N3 O11 Rb1 U1 (space group R3̄c)
functional: DFT-r2SCAN
mean Bader basin volume (Rb): 26.6 Å³
mean Bader basin volume (U): 14.8 Å³
mean Bader basin volume (N): 6.1 Å³
mean Bader basin volume (O): 16.1 Å³

I4 K1 Nb1 O1 (space group C2)
functional: r2SCAN+rVV10
volume: 32.8 Å³/atom

Tl2PbMnCl6 (space group P-1)
functional: r2SCAN+U+rVV10
net moment: 0.00 μB/atom

Mg1 Sn1 Y1 (space group Pnma)
functional: DFT-r2SCAN
electrons per atom (filled shells, Y 4d): 2.2
band centre from the Fermi level (filled shells, Y 4d): -1.88 eV
electrons per atom (filled shells, Sn 5s): 1.5
band centre from the Fermi level (filled shells, Sn 5s): -7.98 eV
electrons per atom (filled shells, Sn 5p): 3.7
band centre from the Fermi level (filled shells, Sn 5p): -2.57 eV

C₁₂H₁₀O₁₆Tb₂ (space group P1̄)
functional: r2SCAN+rVV10
elastic constant (C44): 44.2 GPa
elastic constant (C55): 21.4 GPa
elastic constant (C66): 35.4 GPa
elastic constant (C14): 10.8 GPa
elastic constant (C15): -11.3 GPa
elastic constant (C16): 7.0 GPa

SrPb2Se3 (space group Immm)
functional: r2SCAN+SOC
valence spin splitting: 0.00 meV
valence spin splitting coefficient α: 0.00 eV Å
conduction spin splitting: 0.00 meV
conduction spin splitting coefficient α: 0.00 eV Å

Bi2 Mg2 Zn1 (space group P3m1)
functional: r2SCAN+rVV10
elastic constant (C11): 75.9 GPa
elastic constant (C12): 38.2 GPa
elastic constant (C13): 23.5 GPa
elastic constant (C33): 77.4 GPa
elastic constant (C44): 11.2 GPa
elastic constant (C14): -0.5 GPa

As1 C2 Hf4 Zn1 (space group P6̄m2)
functional: DFT-r2SCAN
colour CIELAB (L*): 68
colour CIELAB (a*): -4
colour CIELAB (b*): 0.00
colour CIELAB (C*): 4

Pa1 S3 Y1 (space group Pnma)
functional: DFT-HSE06
computed band gap: 0.00 eV

Au1 Ca1 In1 La1 (space group F4̄3m)
functional: DFT-r2SCAN
absorption of a small sphere in water (400 to 700 nm): 30 μm²/μm³
absorption of a small sphere in water (700 to 1350 nm): 7.1 μm²/μm³

In1 Nb3 Sn1 (space group P2₁/m)
functional: DFT-r2SCAN
mean interband ε2 from 800 to 2500 nm: 34

Ac1 I1 O6 Zn1 (space group P312)
functional: DFT-r2SCAN
electrons per atom (filled shells, Zn 3d): 9.9
band centre from the valence band top (filled shells, Zn 3d): -3.97 eV
electrons per atom (filled shells, Ac 6d): 1.0
band centre from the valence band top (filled shells, Ac 6d): -3.19 eV
electrons per atom (filled shells, Ac 5f): 0.4
band centre from the valence band top (filled shells, Ac 5f): -2.54 eV

P1 S2 Sc6 (space group C2/m)
functional: DFT-r2SCAN
energy of formation: -1.28 eV/atom

Mg1 N1 Ni2 Rh1 (space group P4/mmm)
functional: DFT-r2SCAN
states at the Fermi level per eV per atom of its element (Ni 3d): 0.91
states at the Fermi level per eV per atom of its element (Rh 4d): 1.14
states at the Fermi level per eV per atom of its element (N 2p): 0.58

Ac1 Br2 H1 (space group P6₃/mmc)
functional: r2SCAN+rVV10 shifted to the HSE06 gap
refractive index at long wavelengths: 1.96
electronic permittivity: 3.85
refractive index at 589 nm: 2.01
birefringence at long wavelengths: 0.072
birefringence at 589 nm: 0.081
Abbe number: 30

Te4 Zr5 (space group I4/m)
functional: DFT-r2SCAN
interband ε2 (3 eV): 9.1
interband ε2 (5 eV): 8.0